Calculated properties

Formula & Symmetry & System & Functional & Result \\
\hline
PaCl4 & I41/amd & - & HSE06 hybrid DFT & total magnetic moment per atom 0.20 μB/atom \\
MgRh4Zn3 & R-3m & (11-20) surface, 4.2 Å film & r2SCAN meta-GGA & computed band gap 0.00 eV \\